Simulation summary

DFT (r2SCAN) predicts that C on O's site with added H near the interface of amorphous SiO2 on amorphous InGaZnO4 (model 2) (6.6 Å into the amorphous InGaZnO4 from interface 1) (remark: one site in one model; shallow levels aren't counted; the passivant doesn't stay bonded at the defect; includes a wider rearrangement of the stack; its depth differs with its charge) has a stable charge q between the valence and conduction band edges of a-InGaZnO4 of 7 e.
TASK predicts that hafnium on the gallium site near the interface of a-HfO2 on a-InGaZnO4 (2.2 Å into the amorphous InGaZnO4 from interface 1, at a site bonded to 5 O) (remark: one site in one model; shallow levels aren't counted) has a stable charge q between the valence and conduction band edges of a-InGaZnO4 of 1 e.
TASK gives interstitial carbon near the interface between amorphous Al2O3 and the underlying amorphous InGaZnO4 (0.8 Å into the amorphous InGaZnO4 from interface 1, bonded to 1 Ga + 1 O at charge +2) (remark: one site in one model; shallow levels aren't counted) a stable charge q between the valence and conduction band edges of a-InGaZnO4 of 2 e.